Q: What does GGA-PBEsol give for a neutral Ag vacancy (site 1 of 2) in PdAu12Ag3 in P4/mmm (32-atom cell)?
A: The density of states within about 0.4 eV of the Fermi level is 0.322 states/eV per atom.

Experiment gives MnGaGe (P4/nmm) an ordered moment of 1.66 μB (Cu2Sb type, for Mn, M(I) site).
Task: estimate the LDA result for MnGaGe in P4/nmm, tetragonal.
Answer: density of states within about 0.4 eV of the Fermi level 0.663 states/eV per atom, spin polarisation near the Fermi level -47.07 % and largest spin moment on one atom 1.466 μB